FeCo7Ni2 (space group P-1), Ru_Co defect (next to 9 Co, 1 Fe and 2 Ni), 1 of 21 replaced by DFT (PBEsol) → density of states within about 0.4 eV of the Fermi level 1.185 states/eV per atom, spin polarisation near the Fermi level -43.62 %, net spin moment of the cell 43.83 μB, largest spin moment on one atom 2.636 μB
Hf2Zr3Sb3 (space group P63/mcm) by MS1 → density of states within about 0.4 eV of the Fermi level 0.813 states/eV per atom
Sc5Pd4Si6 (space group Immm), Ag_Pd defect, doped with 25% silver by HSE03 (remark: doubtful: the average over energy may be far from the value at the Fermi level itself, and can even change the other way) → density of states within about 0.4 eV of the Fermi level 0.274 states/eV per atom
MgScRhZn (space group F-43m) by vdW-DF-cx → density of states within about 0.4 eV of the Fermi level 0.618 states/eV per atom
PtGaSi (space group F-43m), Sb_Si defect, 1 of 8 replaced by DFT-LDA → density of states within about 0.4 eV of the Fermi level 0.291 states/eV per atom
L12 Pt3Sn, Cu_Sn defect, doped with 25% copper by vdW-DF-cx → density of states within about 0.4 eV of the Fermi level 0.698 states/eV per atom
Nb2CoSi2 (space group Immm) by DFT (PBEsol) (remark: doubtful: it relaxed to a cell whose proportions differ from the given one's by over 8%) → density of states within about 0.4 eV of the Fermi level 0.616 states/eV per atom, shear modulus (Hill average) 136.7 GPa, Young's modulus (Hill average) 340.2 GPa, Poisson's ratio (Hill average) 0.244, longitudinal speed of sound in a polycrystal 7.488 km/s, transverse speed of sound in a polycrystal 4.354 km/s
La2Rh4ZnGe3 (space group C222), Sn_Ge defect (4-fold site), 1 of 9 replaced by DFT (r2SCAN) → density of states within about 0.4 eV of the Fermi level 0.580 states/eV per atom
LaIr2CoAl4 (space group R-3m) by DFT (PBEsol) → density of states within about 0.4 eV of the Fermi level 0.434 states/eV per atom
NiPt3Pd8Tl4 (space group I4/mmm) by SOGGA → density of states within about 0.4 eV of the Fermi level 0.918 states/eV per atom, spin polarisation near the Fermi level -5.70 %, largest spin moment on one atom 0.211 μB, energy of mixing from PtPd2Tl and NiPd2Tl in the P4/mmm structure 4.04 meV/atom
ScMnFe4 (space group F-43m), Mo_Fe defect, doped with 25% molybdenum by DFT (r2SCAN) (remark: doubtful) → density of states within about 0.4 eV of the Fermi level 0.668 states/eV per atom, spin polarisation near the Fermi level -4.69 %, net spin moment of the cell 8.045 μB, largest spin moment on one atom 3.722 μB
Cu2BSe3 (space group Cmc21) by DFT (r2SCAN) → density of states within about 0.4 eV of the Fermi level 0.532 states/eV per atom
Ti3VN4 (space group Cmmm) by DFT (PBEsol) → density of states within about 0.4 eV of the Fermi level 0.480 states/eV per atom
BaIrIn4 (space group Pmma) by DFT (PBEsol) → density of states within about 0.4 eV of the Fermi level 0.375 states/eV per atom
MgScPd6 (space group P4/mmm) by WC → density of states within about 0.4 eV of the Fermi level 0.857 states/eV per atom
TiMo2RuN4 (space group P-3m1), O substituting for N (next to 3 Mo and 3 Ti), 1 in 16 by hybrid DFT (HSE06) (remark: doubtful: the cells may differ in a second way, such as a distortion that only some of them made, so their differences needn't come from the stated change) → density of states within about 0.4 eV of the Fermi level 0.346 states/eV per atom
Ti2Co3Sn2 (space group R3m), Al_Co defect (site 2 of 3), 1 of 12 replaced by DFT-LDA → density of states within about 0.4 eV of the Fermi level 0.656 states/eV per atom, spin polarisation near the Fermi level 11.21 %, net spin moment of the cell 6.386 μB, largest spin moment on one atom 0.932 μB
TaS2 (tantalum disulfide) (space group R-3m) by rVV10 → density of states within about 0.4 eV of the Fermi level 0.493 states/eV per atom
ordered W0.75Mo0.25Ge0.5Si1.5 (space group C2/m), Ga_Si defect (next to 3 Mo, 5 Si and 2 W), 1 of 18 replaced by HSEsol → density of states within about 0.4 eV of the Fermi level 0.138 states/eV per atom
Hf2ZrAgN (space group P2/m), C substituting for N, 1 in 6 by hybrid DFT (HSE06) → density of states within about 0.4 eV of the Fermi level 0.352 states/eV per atom
AlB2-type ZrB2 (space group P6/mmm), Al substituting for Zr, 1 in 8 by DFT (r2SCAN) → density of states within about 0.4 eV of the Fermi level 0.098 states/eV per atom
Hf6CuZn5 (space group C2/m), neutral Zn vacancy (site 3 of 3), 24-atom cell by DFT (r2SCAN) → density of states within about 0.4 eV of the Fermi level 0.770 states/eV per atom
SrAu4Sb (space group F-43m), neutral Sb_Au defect, supercell size: 24 atoms by OFR2 → density of states within about 0.4 eV of the Fermi level 0.281 states/eV per atom
Ru3Ir2 (space group P-6m2), Mn_Ir defect (site 2 of 2), doped with 8.33% manganese by hybrid DFT (HSE06) → density of states within about 0.4 eV of the Fermi level 0.672 states/eV per atom